Compound	Space group	Functional	Enthalpy of formation [eV per atom]
Ca2Mg4Zn	R-3m	r2SCAN	-0.1
CuInSn	F$\bar{4}$3m, #216	r2SCAN	0.0
F$_{24}$Fe$_2$MnPb$_8$	P2$_1$/c, #14	r²SCAN+U	-2.6
gallium telluride	C2/m, #12	r²SCAN+rVV10	-0.3
Ge$_2$RhSr	Cmcm, #63	r2SCAN	-0.7
As$_4$Co$_3$La$_2$Pt	P$\bar{4}$m2, #115	r2SCAN	-0.8
NiRu$_3$Sb$_{12}$	R$\bar{3}$, #148	r²SCAN+rVV10	-0.2
C$_{13}$H$_{15}$F$_5$OZn	P$\bar{1}$, #2	r²SCAN+rVV10	-0.4
AuC$_2$InSc$_4$	P$\bar{6}$m2, #187	r2SCAN	-0.7
Br$_8$CsPb$_2$V	P$\bar{1}$, #2	r²SCAN+U+rVV10	-1.2
C$_{14}$H$_{21}$NO	P2$_1$, #4	r²SCAN+rVV10	-0.1
Na3Li2TlI6	C2/m	r²SCAN+rVV10	-1.3
Ba$_2$PtSn$_6$	P$\bar{3}$m1, #164	r2SCAN	-0.6
KAuS3	C2/c	r²SCAN+rVV10	-0.5
AuB$_2$Ca$_3$Pd$_9$	P$\bar{3}$m1, #164	r2SCAN	-0.6
Cs$_2$CuNbS$_4$	Fddd, #70	r²SCAN+rVV10	-1.3